alpha-Al₂O₃, carbon incorporated on the oxygen sublattice (CO), charge +2, atom: Al with 5 O at 1.78 to 2.01 Å and 1 C at 2.06 Å, 2.0 Å from the defect
functional: PBEsol ΔSCF on r2SCAN geometries
remark: such values missed their lab check, which had only other elements
Al 2p core-level shift (CLS) referenced to the ideal bulk crystal: 0.72 eV

2H-AlN, selenium incorporated on the nitrogen sublattice (SeN), charge +1, atom: Al with 3 N at 1.86 Å and 1 Se at 2.34 Å, 2.3 Å from the defect
functional: HSE06 ΔSCF on r2SCAN geometries
remark: such values missed their lab check, which had only other elements
Al 2p core-level shift (CLS) referenced to the ideal bulk crystal: 0.69 eV